ordered ZnS0.6Se0.2Te0.2 [R3m]
functional: PBEsol
remark: doubtful: the gap is so narrow that the bands may be inverted
CBM effective mass: 0.11 mₑ

GaFeMn2 [F-43m]
functional: HSE12
remark: doubtful
volume: 15.6 Å^3/atom